We ran HSE06 on Li2HfS3 in P21/m and found that its theoretical bandgap is 2.21 eV. When C4 Hf2 N1 Ta3 in I4/mmm, #139 is calculated with r2SCAN, the theoretical bandgap is 0.00 eV. When I3 K1 in P4/mmm, #123 is calculated with HSE06, the theoretical bandgap is 1.52 eV. We ran PBE0 on Ba1 O4 W1 in P2_1, #4 and found that its theoretical bandgap is 5.20 eV.